1. Mo36Si24N40 in the amorphous state, melt-quenched: DFT (PBEsol) (remark: a learned potential made the glass) mass-to-volume ratio m/V 6.26 g/cm³
2. adsorbate-free Ta(110), Si atom (in SiH; bonded to H, and to 4 Ta of the surface) of reacted SiH4 (split into SiH (on Ta) and 3 × H (on Ta)), coverage 0.81 per nm²: r²SCAN on r²SCAN+rVV10 geometries (remark: other products may be lower) ground-state Bader charge of Si 0.01 e, q_Bader(Si) with the core hole (hole charge included) -0.58 e, adsorbate's uptake of Bader electrons in response to core ionisation (overstates the charge transfer) 1.24
3. Si-N bond breaking by OH⁻(aq) in SiCN modeled as a SiF3-N(CH3)2 cluster, 3 further explicit waters, etchant at 1 mol/L, associative path: B3LYP-D4/C-PCM (remark: this method missed its lab check; ωB97M-V's Si-N barriers are far below those from measured etch rates) rise in G at 25 °C evaluated between the same two points as the ωB97M-V barrier 42.8 kJ mol⁻¹
4. amorphous In-Ga oxide (In:Ga = 1:2), Ga atom (bonded to 5 O; 3.56 Å from the defect) at an O vacancy (charge 0; the missing O was bonded to 1 In and 2 Ga; nearest metals Ga at 1.5 Å, In at 1.9 Å, Ga at 2.4 Å, In at 3.2 Å and Ga at 3.6 Å): DFT (r2SCAN) (remark: not checked against measurements; a learned potential made the glass; with the core hole its sign may differ) initial-state Ga 1s core-level shift (CLS) from the mean Ga binding energy in the defect-free film 0.24 eV, initial-state chemical shift of the Ga 1s XPS binding energy from the same atom's defect-free value 0.02 eV